Within r2SCAN, the (311) surface of SrIr2 (Fd-3m) (ending in half a plane of Ir over Sr) is found to have an E_vac − E_F of 3.3 eV.

Within r²SCAN+U, a (10-1) slab of CaCo3O14P4 (P2_1/c, monoclinic) (terminated by half a plane of O, with Co, O (out of PO), O, P (out of PO), half a plane of O and O beneath) is found to have a computed surface electronic gap of 3.18 eV.